Computed values

## t-hafnium oxide
r²SCAN results
remark: doubtful: two programs disagree under PBEsol
lowest ω_opt(Γ) (< 0 if imaginary): 59.72 cm⁻¹